Simulation summary

α-cristobalite SiO2(101) with 4.9 single silanols per nm², O atom (in C4H12NO3Si; bonded to 2 O) of the adsorbed product of the step O-SiMe2(NMe2)* + O3 → O-SiMe2(NMeCH2-OOOH)* (earlier: SiMe2(NMe2)2 binds at O-H and loses NMe2 as HNMe2), coverage 0.61 per nm² by r²SCAN ΔSCF on r²SCAN+rVV10 geometries (remark: not checked against measurements; the product may have lower forms) → initial-state part of the O 1s shift (relative to O bonded to 2 O in gaseous O3) -4.25 eV
amorphous Si3N4 with surface densities of 4.3 NH2 and 4.3 NH per nm², butyltrihydroxysilane adsorbed, simulation cell cross-section 1.16 nm² by transition-state theory on optB88-vdW//r²SCAN+rVV10 (remark: not checked against measurements; one patch of a glass that a learned potential made; the slab has a lower form) → Arrhenius activation energy of molecular desorption (250 °C) 1.44 eV, log10 of the rate constant of molecular desorption in s⁻¹ (150 °C) 3.0, log10 of the rate constant of molecular desorption in s⁻¹ (250 °C) 6.3, log10 of the rate constant of molecular desorption in s⁻¹ (350 °C) 8.5, log10 of the rate constant of molecular desorption in s⁻¹ (450 °C) 10.1
amorphous-phase InGaZnO4, O atom (bonded to 2 Ga and 1 Zn; 2.67 Å from the defect) at an O vacancy (charge +2; the missing O was bonded to 1 Ga and 2 Zn; nearest metals Zn at 2.3 Å, Zn at 3.0 Å, Ga at 3.4 Å, Zn at 3.5 Å and Ga at 3.6 Å) by r2SCAN meta-GGA (remark: not checked against measurements; a learned potential made the glass; includes a lasting rearrangement of the glass; without the cell's charged background, about 0.2 eV higher per unit of positive charge; with the core hole its sign may differ) → initial-state O 1s binding-energy shift (relative to its element's mean in the defect-free film) 0.38 eV, initial-state O 1s binding-energy shift (relative to the same atom without the defect) 0.01 eV
hydroxyl-covered monoclinic HfO2(-111) with OH densities of 2.3 nm⁻² (terminal) and 2.3 nm⁻² (bridging), surface O atom (bonded to 3 Hf, and to Si of the adsorbate; 1.3 Å below the adsorbate-free surface's top heavy atom) beside the adsorbed product of the step O-H* + Si(OEt)4 → O-Si(OEt)3* + EtOH, surface coverage 0.76 nm⁻² by PBEsol ΔSCF on r²SCAN+rVV10 geometries (remark: its lab check passed, but had no case like this; the product may have lower forms) → core-level O 1s binding energy (from the vacuum level of the adsorbate-free surface, calibrated to one measured line) 535.55 eV, core-level O 1s binding-energy shift (relative to the substrate's own line) 0.20 eV
the reaction MoCp(CO)2(NO)(g) + 11 N2O(g) → Mo(s) + 7 CO2(g) + 5/2 H2(g) + 23/2 N2(g) by r²SCAN+rVV10//rev-vdW-DF2 (remark: this method missed its lab check, putting depositions too far uphill) → electronic reaction energy -28.04 eV, reaction free energy with each gas at 1 bar (200 °C) -34.85 eV, reaction free energy with each gas at 1 bar (300 °C) -36.07 eV, reaction free energy with each gas at 1 bar (400 °C) -37.33 eV
dinickel silicide (Ni2Si) [Pnma], W substitutional on Ni (W_Ni), 4c Ni position, closest atom Si at 2.29 Å by PBEsol + defect scattering theory (remark: not checked against measurements) → residual resistivity in the dilute limit (averaged over directions) 35.3 μΩ cm per at.%
gaseous Ta(tBu)Cl4, name: (tert-butyl)tetrachlorotantalum by ωB97M-V//ωB97X-D3(BJ) → C 2p share of the orbital emptied by vertical ionization 49 %, Ta 5d share of the orbital emptied by vertical ionization 19 %, H 1s share of the orbital emptied by vertical ionization 16 %, Cl 3p share of the orbital emptied by vertical ionization 8 %, root-mean-square radius of the orbital emptied by vertical ionization 1.9 Å
otherwise clean AlN(10-10), reaction NH2* → NH* + H* (decomposition of an adsorbed fragment; the group's H moves to a surface N atom that is three or more bonds from its site, and its N atom bonds to a surface Al atom that is two bonds from its site) at two bonded surface atoms (Al-NH2 and N-H), 1.23 nm² cell by rev-vdW-DF2//r²SCAN+rVV10 (remark: r2SCAN+rVV10 missed its lab check on barriers) → activation barrier (from an intermediate) 1.41 eV, reverse barrier 0.73 eV
entrance complex for the Zn(CH3CH)(C2H5) + CH4 abstraction channel of the gas-phase Zn(C2H5)2 + CH3 reaction, spin-1/2 state by PW6B95-D3(BJ)//ωB97X-D3(BJ) (remark: not checked against measurements) → enthalpy at 298 K relative to the separated reactants -14.7 kJ/mol
the aqueous cleavage of the Si-N bond of Si(OH)3-NHSiH3 (a cluster model of silicon nitride) by H3PO4 with H3O⁺, 3 further explicit waters, etchant at 1 mol/L, its parts already together, associative path by PBE0-D3(BJ)/SMD//B3LYP-D4 (remark: this method missed its lab check; ωB97M-V's Si-N barriers are far below those from measured etch rates) → Gibbs energy barrier at 25 °C (largest rise from the reactants or any minimum reached first) 29.9 kJ/mol, log10 of the Eyring rate per bond in s⁻¹ (25 °C, 1 mol/L of preassociated etchant) 7.6
tantalum metal (Ta) [Im-3m], sheared along [100] on (001), cell otherwise free to relax by r2SCAN meta-GGA → lowest phonon frequency (over a small supercell's wavevectors without the translations, negative if imaginary, at 21% shear strain) 0.64 THz
freestanding Hf0.5Zr0.5O2 membrane with (101) faces and 12 cation layers, derived from the centrosymmetric Pbcn polymorph, clean slab, Hf and Zr on alternating planes, indexed to a 4.9 × 5.7 × 5.2 Å bulk cell by one-shot HSE06 on r²SCAN+rVV10 orbitals and geometries (remark: not checked against measurements) → surface energy (mean of both faces) 1.53 J/m², energy relative to the bulk monoclinic (P21/c) phase 408.1 meV per cation, energy of the crystal that it was cut from relative to the bulk monoclinic (P21/c) phase 82.2 meV per cation
hydroxylated monoclinic ZrO2(-111) surface with a bridging OH density of 4.5 nm⁻², reaction O-Hf(NEtMe)3* + H2O → O-Hf(NEtMe)2(OH)* + HNEtMe (co-reactant's ligand exchange; following O-H* + Hf(NEtMe)4 → O-Hf(NEtMe)3* + HNEtMe; the grafted Hf is bonded to two O of the surface), periodic surface cell, 1.33 nm² by r²SCAN+rVV10 (remark: not checked against measurements) → adsorption energy before reaction (negative if bound) -1.30 eV, reaction energy (from the separated reactants to the separated products) -0.72 eV, reaction energy (from the separated reactants to the separated products, at the best site found) -0.85 eV, reaction energy (from the separated reactants to the adsorbed products, before desorption) -0.86 eV, desorption energy of the gaseous product 0.14 eV
HCl/RuAl(100) (Al-terminated) by detailed balance with unit sticking on rev-vdW-DF2 (remark: this method missed its lab check on binding energies) → log10 of the desorption rate constant in s⁻¹ (200 °C) 11.2, log10 of the desorption rate constant in s⁻¹ (300 °C) 11.7, log10 of the desorption rate constant in s⁻¹ (400 °C) 12.0
Sb in place of one Ni atom 0.5 Å below the Ni/Si-terminated NiSi(111) surface, axes b < a < c by BEEF-vdW on rescaled rev-vdW-DF2 geometries (remark: the same calculation in rev-vdW-DF2 missed its lab check on pure metals; a host atom moved far off its site; metastable, as the impurity lies lower away from the site) → substitution energy (Sb taken from gaseous SbH3 minus 3/2 H2, Ni returned to ferromagnetic solid Ni) -0.49 eV
one Hf atom on free-standing graphene with a single C vacancy whose 3 rim atoms are replaced by N by r²SCAN+rVV10 (remark: not checked against measurements; assumes that the spin changes freely; leaving the opening costs more) → barrier to pass through the sheet from where it lands 1.87 eV
reaction Ru(acac)3* → Ru(acac)2* + acac* on Ru(0001) precovered with 1.3 acac per nm², 1.59 nm² cell, acac: acetylacetonate by rev-vdW-DF2 (remark: this method missed its lab check on clean surfaces' barriers; the barrier may be too high, as the path starts above the reactants' lowest state; any barrier to entering the layer is left out; DFT didn't follow the whole path) → energy of the transition state relative to the gas-phase reactant -1.62 eV
CH3CH2OH* → CH3CH2O* + H* on Ir(111) precovered with 11.6 F/nm², cell cross-section 1.03 nm^2 by harmonic transition-state theory on r²SCAN+rVV10//rev-vdW-DF2 (remark: the same calculation in rev-vdW-DF2 missed its lab check on clean surfaces' barriers; any barrier to entering the layer is left out) → log10 of the reaction probability per collision from the gas (300 °C, if the layer doesn't block it) 0.0
pristine W(110), reaction Mo(PhEt)2 → C16H19Mo* + H* (by C-H scission; Mo(PhEt)2 = bis(ethylbenzene)molybdenum) at a full inhibitor layer of aniline (bound by aniline → C6H6N* + ½ H2; 2.0 per nm²), less one molecule per cell,, simulation cell cross-section 1.48 nm² by r²SCAN+rVV10 → reacting C-H distance at the transition state 1.51 Å, reacting H-W distance at the transition state 1.83 Å, reacting C-W distance at the transition state 2.33 Å
H-covered Si(100)-(2×1) at 1 ML (one H per dimer atom), reaction Si-H* + SiH2I2 → Si-SiH2I* + HI (ligand exchange on a hydrogen-ended surface), periodic surface cell, 1.18 nm² by transition-state theory on r²SCAN+rVV10 (remark: not checked against measurements) → log10 of the rate constant of crossing the barrier in s⁻¹ (from the adsorbed state, 300 °C) -0.2, log10 of the rate constant of crossing the barrier in s⁻¹ (from the adsorbed state, 400 °C) 1.8
the reaction CHC* → CH* + C* on Co(0001) by r²SCAN+rVV10//rev-vdW-DF2 (remark: not checked against measurements) → reaction energy (each species adsorbed separately) 1.23 eV
amorphous oxide with a metal composition of In:Ga:Zn = 1:3:2, Ga atom (with a share of the trapped electrons; neighbours O at 1.83, 1.90 and 1.99 Å; nearest metal In at 2.57 Å; 2.92 Å from the defect) at interstitial H (charge -1; as a hydroxyl; nearest metals Zn at 2.4 Å, Zn at 2.5 Å, Zn at 2.8 Å, In at 2.9 Å and Ga at 2.9 Å) by r2SCAN meta-GGA (remark: such values missed their lab check; a learned potential made the glass; metals trap two of the electrons, and in HSE06 such forms are almost never as stable as charge +1; the sign means little, as η is near 1) → quadrupole coupling C_Q of ⁷¹Ga -23.3 MHz, field-gradient asymmetry η 1
CH2NH adsorbed on Mo/N-terminated β-Mo2N(001) by RPBE//rev-vdW-DF2 (remark: the same calculation in rev-vdW-DF2 missed its lab check on binding energies) → harmonic free energy of adsorption at 10 Pa (200 °C) -0.19 eV, harmonic free energy of adsorption at 10 Pa (300 °C) 0.09 eV, harmonic free energy of adsorption at 10 Pa (400 °C) 0.36 eV
interstitial C at the Σ3 (112)[1-10] symmetric tilt grain boundary in CsCl-type NiAl, number of solute atoms per unit GB area = 4.98 nm⁻² by PBEsol + Landauer transport (remark: the same calculation in r2SCAN missed its lab check on pure metals' clean boundaries) → specific resistance added to the clean boundary's 0.502 fΩ m², specific resistance 0.782 fΩ m², mean electron reflection probability 45.1 %, Landauer conductance per area 0.5764 ×10¹⁵ S/m²
amorphous oxide with a metal composition of In:Ga:Zn = 2:2:1, Ga atom (bonded to 4 O at 1.80 to 1.84 Å), defect-free quenched configuration #4 by r2SCAN meta-GGA (remark: such values missed their lab check; a learned potential made the glass) → quadrupole coupling C_Q of ⁷¹Ga 13.5 MHz, field-gradient asymmetry η 0.51
one Mn atom on free-standing monolayer h-BN with a four-atom hole (one B and its three neighbours) by r²SCAN+rVV10 (remark: not checked against measurements; the atom falls into the opening, which then holds it; leaving the opening costs more) → barrier to pass through the sheet from where it lands 0.00 eV
clean (100)-oriented TiN surface, reaction [C2H5S]* + Ru(tmm)(CO)3 → [C2H5S]Ru(tmm)(CO)2* + CO (Ru(tmm)(CO)3 = tricarbonyl(trimethylenemethane)ruthenium) at a full inhibitor layer of ethanethiol (bound by EtSH → C2H5S* + ½ H2; 5.0 per nm²), 1.78 nm² surface unit cell, gas-phase pressure of 10 Pa by transition-state theory on rev-vdW-DF2//r²SCAN+rVV10 (remark: not checked against measurements; an unconfirmed saddle; other bonds change too; with estimated vibrations) → log10 of the reverse rate constant in s⁻¹ (250 °C) 6.6, log10 of the reaction probability per collision (250 °C) -24.6
[Ga(HO2)(OH)(H2O)4]⁺ cation in water, octahedral, singlet, ligand bound by 1 O, protonated at O; ligand, in any protonation state: peroxide by B3LYP-D4/C-PCM with no outer waters → O-H bond length of the most positive H 0.973 Å, zero-point energy 339.7 kJ/mol, coordination number of Ga 6
the gas-phase ligand exchange Ru(CH3)Cp(CO)2 + AlH3 → RuHCp(CO)2 + AlH2(CH3) by ωB97X-D3(BJ) → Ru-H distance (new bond in the first product) 1.58 Å, Ru-H Mayer bond order (new bond in the first product) 0.82, Hirshfeld charge on the Ru in the first product 0.26 e, Al-C distance (new bond in the second product) 1.95 Å, Al-C Mayer bond order (new bond in the second product) 1.07, Hirshfeld charge on the Al in the second product 0.52 e
amorphous Al2O3 with 7.2 OH/nm², reaction [C2H5O]* + Mo(NtBu)2(NMe2)2 → NMe2* + [C2H5O]Mo(NtBu)2(NMe2) (Mo(NtBu)2(NMe2)2 = bis(tert-butylimido)bis(dimethylamido)molybdenum) at a full inhibitor layer of ethanol (bound by EtOH + OH* → C2H5O* + H2O; 5.4 per nm²), 1.11 nm² surface unit cell, gas-phase pressure of 10 Pa by transition-state theory on HSE06-D3(BJ)//r²SCAN+rVV10 (remark: not checked against measurements; from a constrained structure, not a true saddle; one patch of a glass that a learned potential made; the constraint may raise the top; the products lie above the transition state; the slab has a lower form; with estimated vibrations) → log10 of the reaction probability per collision (250 °C) -22.0
gas-phase reaction V(NEtMe)4 → V(NEtMe)3 + NEtMe by PBE0-D3(BJ) (remark: not checked against measurements) → bond dissociation enthalpy at 298 K 270.2 kJ/mol, reaction entropy at 298 K and 1 bar 207 J/(mol K)
dissociative ionization of gas-phase RuF2Cl2 by electron impact to give RuF2Cl⁺ + Cl + 2e⁻ by CCSD(T)//ωB97X-D3(BJ) (remark: not checked against measurements; some of this molecule's thresholds have a large triples correction; a ground state's spin is unsure) → thermochemical threshold energy at 0 K 12.38 eV